With DFT (LDA), we obtain for IrPtCu2Al4 [P3m1] a calculated E_gap of 0.00 eV.

Calculations on Pb2LaS3 [P-3m1] with DFT (LDA) yield a DOS near EF (about ±0.2 eV) of 0.603 states/eV per atom.

With DFT-PBEsol, we obtain for CaLa [P-6m2] a heat of formation of 0.08 eV per atom.

With DFT-r2SCAN, we obtain for In3Al2AsSb4 [R3m] (at 4.5 GPa) a wavenumber of the lowest-lying optical phonon at the Brillouin zone centre (negative if imaginary) of 23.22 cm⁻¹.

Calculations on Nb2V3Fe [R-3m] ((0001)-plane biaxial strain: +1.5%) with MS1 yield a volume of 14.6 Å³ per atom.

With MS0, we obtain for LaNi2P2 [I4/mmm] (under an applied pressure of 2.5 GPa) a DOS near EF (about ±0.2 eV) of 0.355 states/eV per atom.

Calculations on BaTiMnP2O [Pmmm] with DFT-PBEsol yield a volume of 17.3 Å³ per atom.

With HSEsol, we obtain for NbVN2 [Pmm2] (3 + 3 superlattice) a volume of 9.4 Å³ per atom.